Simulation summary

- ordered InP0.5Sb0.5 (100) in C2, #5, 17.5 Å thick film: DFT (r2SCAN) surface energy 0.56 J/m2
- BaCaCuBiO5 in P4mm, N substituting for O (4-fold site), 1 in 20: r²SCAN+D3(BJ)-ATM density of states within about 0.4 eV of the Fermi level 0.152 states/eV per atom, spin polarisation near the Fermi level -12.73 %
- ScAgZrSe4 in Imma, neutral Sc vacancy, 28-atom cell, from the pure elements: DFT (r2SCAN) formation energy 7.24 eV
- ScCo4Sb2 in P42/mnm, #136: DFT (r2SCAN) volume 15.7 Å³/atom
- BaPdCl4 in Pbcn, #60: DFT (PBEsol) formation energy -1.59 eV/atom
- Nb2V3Al in P63/mmc, #194, Mn_{Nb}, 1 of 12 replaced: DFT (r2SCAN) substitution energy 0.81 eV
- TaW2Mo8 in C2/m, #12: MACE-MPA-0 (machine-learned potential) volume 16.0 Å³/atom
- Ag6SnSb in Pmm2: GAM density of states within about 0.4 eV of the Fermi level 0.256 states/eV per atom
- AuF2 (gold(II) fluoride) in Cmce, #64: rVV10 lattice constant a 6.008 Å, lattice constant b 6.014 Å, lattice constant c 5.231 Å, density 8.258 g/cm³, mean distance to the nearest neighbour 2.130 Å, mean distance from F to its 2 nearest neighbours 2.130 Å
- BaCaHgBi2 in Cmc21, #36: DFT (PBEsol) volume 33.3 Å³/atom
- Mn6CN2 (11-20) in P-31m, #162, 4.7 Å thick film: DFT (PBEsol) work function 3.79 eV
- CaMg2Y3 (110) in P4/mmm, #123, 7.9 Å thick film: PET-OMAD-S (machine-learned potential) surface energy 0.79 J/m2
- AuCuSeS3 in P21/m, #11, Ga_{Se}, dopant: Ga, 12.5%: DFT (r2SCAN) (remark: doubtful: the cells may differ in a second way, such as a distortion that only some of them made, so their differences needn't come from the stated change) lattice constant a 4.580 Å, lattice constant b 6.958 Å, lattice constant c 7.785 Å, mean distance from the doped site to its 3 nearest neighbours 2.651 Å, change in volume per atom -0.275 %
- Ni3Cu2Al5 in Cmmm: EAM (force field) (remark: doubtful: it relaxed to a cell whose proportions differ from the given one's by over 8%; without LO-TO splitting) highest zone-center phonon frequency 310 cm-1
- MgPt4Ni2Pd2 in Imm2: EAM (force field) shear modulus (Hill average) 57.16 GPa, Young's modulus (Hill average) 156.5 GPa, highest zone-centre vibration of the computed cell 389.3 cm⁻¹, energy of mixing from MgPt4Pd4 and MgPt4Ni4 in the I4/mmm structure 10.76 meV/atom, Poisson's ratio (Hill average) 0.369, longitudinal speed of sound in a polycrystal 4.363 km/s
- PdAu6In2 in C2/m, #12: DFT (PBEsol) (remark: without LO-TO splitting) highest zone-center phonon frequency 151 cm-1